With MS-B86bl, we obtain for KRbO (space group No. 131) a harmonic mean of the directional hole effective masses of 3.666 m0.

Calculations on Mg2Sn3S3Se2 (space group R-3m) with r2SCAN (remark: doubtful: the gap is so narrow that the bands may be inverted) yield a harmonic mean of the directional hole effective masses of 0.210 m0.

With r2SCAN, we obtain for Rb2SnBrI3 (space group Immm) a harmonic mean of the directional hole effective masses of 0.133 m0.

With PBEsol, we obtain for ScRbC2S6 (space group No. 148) a harmonic mean of the directional hole effective masses of 1.202 m0, an isotropic shear modulus μ (Hill approximation) of 9.48 GPa, an E_VRH of 25.30 GPa, a C11 of 47.78 GPa, a C12 of 15.98 GPa and a C13 of 18.45 GPa.

Calculations on CaMg2Sb2 (space group P-3m1) (+3% biaxial strain in the (0001) plane) with GLLB-SC yield a harmonic mean of the directional hole effective masses of 0.248 m0.

Calculations on Bi4Sb2S3 (space group No. 164) with r2SCAN+rVV10 yield a harmonic mean of the directional hole effective masses of 0.210 m0.

Calculations on K4STe (space group R-3m) with PBEsol (remark: doubtful: two programs disagree under PBEsol) yield a harmonic mean of the directional hole effective masses of 1.936 m0.

With BEEF-vdW, we obtain for ordered TlCl0.4Br0.6 (space group No. 12) (remark: doubtful) a harmonic mean of the directional hole effective masses of 0.590 m0.

With EV93, we obtain for Ga2In2S3Se (space group No. 8) a harmonic mean of the directional hole effective masses of 0.452 m0.

With r2SCAN, we obtain for RbTaO3 (space group R-3) a harmonic mean of the directional hole effective masses of 1.751 m0.

Calculations on IrVGe (space group No. 216) with r2SCAN yield a harmonic mean of the directional hole effective masses of 0.808 m0, an isotropic shear modulus μ (Hill approximation) of 75.43 GPa, an E_VRH of 201.7 GPa, a C11 of 277.6 GPa and a C12 of 170.8 GPa.

With HLE17, we obtain for NbAlMg2O6 (space group No. 225) (remark: doubtful) a harmonic mean of the directional hole effective masses of 1.586 m0.